Computed values

According to rev-vdW-DF2 on r²SCAN+rVV10 geometries, one H2S molecule on free-standing monolayer h-BN with a ten-atom hole (two fused rings) whose 8 rim atoms each carry one H (the relaxed defect's two sides differ, and one is called the upper) (remark: r2SCAN+rVV10 missed its lab check on the few such cases measured) has a signed depth of the upper-side physisorption well (negative if bound) of -0.255 eV.
At the r2SCAN level, germanium-site arsenic adjacent to oxygen-site nitrogen (As_Ge–N_O) in tetragonal germania (charge 0, Cs symmetry, local vibrational mode: the only one) shows a proportion of the vibrational mode's kinetic energy localised on the nitrogen of the defect of 0.83, a fraction of the mode's kinetic energy on a nearby O atom of 0.09 and an angle of the mode eigenvector to the crystallographic c axis at the defect's nitrogen atom of 85 degrees.
At the PBEsol level, a single Al adatom at an A step (with a square microfacet), with Ti in every second site of its edge, of Al(111) (remark: the same calculation in r2SCAN+rVV10 missed its lab check on metal adatoms; the added element's arrangement is assumed) shows an adatom adsorption energy at the lower step edge, referenced to the isolated atom (negative if bound) of -3.877 eV.
At the HSE06 on r²SCAN geometries level, a Ga atom (bonded to 5 O; 3.70 Å from the defect) at an O vacancy holding two H (charge 0; as two H on metals; the missing O was bonded to 3 Ga; nearest metals Ga at 1.7 Å, Ga at 1.9 Å, Ga at 2.1 Å, Zn at 2.9 Å and Ga at 3.0 Å) in amorphous Ga-Zn oxide (Ga:Zn = 5:1) (remark: such values missed their lab check; a learned potential made the glass) shows a NQCC C_Q for Ga-71 of -16.8 MHz.
At the HSE06 level, Hf on Al's site next to Mg on Al's site in wurtzite AlN in P63mc (charge -1, spin 1/2, about Cs symmetry, nucleus: Mg with 4 N at 2.01 to 2.07 Å, part of the defect, 3.11 Å from the atom with the most spin) (remark: the isotropic part lacks core polarization) shows a smallest-magnitude principal value of the ²⁵Mg hyperfine tensor of 0.06 MHz, a principal value of A(²⁵Mg) with the second-largest magnitude of 0.07 MHz and a largest-magnitude principal value of the ²⁵Mg hyperfine tensor of -0.09 MHz.
According to r²SCAN ΔSCF on r²SCAN+rVV10 geometries, a C atom (in C2H5Zn; bonded to 2 H, C and Zn) of the adsorbed product of the step ZnEt2 → ZnEt* + Et* on bare rutile TiO2(110) (coverage 0.87 per nm²) (remark: its lab check passed, but had no case like this; the product may have lower forms) has a C 1s core-level binding energy (CLBE, from the surface's pre-adsorption vacuum level, aligned to one measured peak) of 289.43 eV.
According to r2SCAN, the recoil ejection of AlF from the surface of fluorinated α-Al2O3(0001), with 15.3 bridging F per nm², then modified (O replaced by 2 F: 2.2 per nm²) (AlF launched as a whole along the outward normal, its Al having 4 bonds to surface F and lying 1.34 Å below the outermost atom, 1.37 nm² surface cell, T = 0 K) (remark: not checked against measurements) has a frozen-geometry removal energy E_rem of neutral AlF of 13.53 eV.
According to rev-vdW-DF2//r²SCAN+rVV10, C2H4 on clean monoclinic HfO2(001) (0.95 intact molecules per nm²) (remark: the surface is metastable, as it has a lower form; a bond of the surface opens) has a ΔE_ads (negative means binding) of -0.93 eV.
According to PBEsol, the solute Cu on the (111) surface of Co in Fm-3m (unreconstructed, with the B step (close-packed, with a triangular microfacet), on the vicinal (332) surface with terraces 11.3 Å wide, one Cu per 7.3 Å of step, with Cu attached to the step as an adatom) (remark: converged only to about 0.04 eV) has a work-function shift Δφ with respect to the clean surface of -0.09 eV.
At the r²SCAN-D4//ωB97X-D3(BJ) level, an intermediate of the gas-phase ligand exchange MnCp2 + AlH3 → MnHCp + AlH2Cp (sextet, with both the old and the new bonds) (remark: not checked against measurements; a ground state's spin is unsure) shows a 298 K enthalpy referenced to the isolated reactants of -109.1 kJ mol⁻¹.
According to rev-vdW-DF2, CH adsorbed on Si-terminated tetragonal WSi2(112) precovered with 4.8 Cl per nm² (1.24 nm² cell) (remark: this method missed its lab check on clean surfaces) has a formation energy relative to CH4(g) and H2(g) of 0.83 eV.
At the HSE06 level, a nitrogen-on-oxygen antisite adjacent to a nitrogen-on-oxygen antisite (N_O–N_O) in sinoite (disilicon dinitride oxide) (ground-state structure at each charge state q) (remark: not checked against measurements) shows a ΔE_f (q = 0) at a hydrostatic volume change ΔV/V_0 = -1.5% of 128 meV, a ΔE_f (q = 0) at a hydrostatic volume change ΔV/V_0 = +1.5% of -100 meV, a ΔE_form (-2% biaxial strain, (001) plane, q = 0) of 394 meV, a ΔE_form (+2% biaxial strain, (001) plane, q = 0) of -239 meV, a strain-induced shift in formation energy for charge state q = 0, uniaxial stress along [100], ε = -1% of 10 meV and a strain-induced shift in formation energy for charge state q = 0, uniaxial stress along [100], ε = +1% of -15 meV.
At the PBEsol on HSE06 geometries level, silicon-site zirconium adjacent to potassium in an interstitial position (Zr_Si–K_i) in low quartz (silicon dioxide) (charge 0, spin 1/2, about C1 symmetry, nucleus: O with 1 Si at 1.58 Å and 1 Zr at 1.98 Å, 1.98 Å from the atom with the most spin) (remark: this charge is never the stable one) shows an isotropic hyperfine interaction with the oxygen-17 nucleus of -5.46 MHz, a uniaxial hyperfine constant b of the oxygen-17 nucleus (A∥ = a + 2b) of -2.09 MHz, a ¹⁷O quadrupole coupling constant of -2.60 MHz and a net unpaired spin inside the atomic Voronoi polyhedron of 0.044 electrons.
According to DD-PBE0 on HSE06 geometries, phosphorus-site oxygen adjacent to gallium-site zinc (O_P–Zn_Ga) in 3C-gallium(III) phosphide (charge -1, spin 1/2, about Cs symmetry, nucleus: Zn with 1 O at 2.12 Å and 3 P at 2.38 to 2.40 Å, part of the defect, 3.61 Å from the atom with the most spin) (remark: this charge is never the stable one) has a ⁶⁷Zn electric quadrupole coupling e²qQ/h of 9.84 MHz and a net unpaired spin inside the atomic Voronoi polyhedron of 0.022 electrons.
At the ωB97M-V//r²SCAN+rVV10 level, the reaction C2H5* + H* → C2H6(g) (recombinative desorption) at two bonded surface atoms (In-C2H5 and Sb-H) on otherwise bare InSb(110) (in-plane supercell area 1.80 nm²) (remark: not checked against measurements) shows an E_rxn to fully separated products of -0.59 eV, a reaction energy with products still adsorbed of -0.91 eV and an E_des of the gaseous product of 0.31 eV.
According to RPBE, substitutional W on the Ni site at the Σ5(310)[001] symmetric tilt grain boundary of CsCl-type NiAl (1.29 solutes per nm² of boundary) (remark: not checked against measurements) has a segregation energy from the same sort of site in bulk NiAl (negative if bound) at the most stable site of -1.05 eV.